Calculated properties

Cs₂AgBr₃ (No. 62), neutral bromine vacancy, Br-rich chemical potentials by r²SCAN+rVV10 => formation enthalpy 3.42 eV
NiSc₇I₁₂ (No. 148) by HSE06 hybrid DFT => calculated band gap 0.93 eV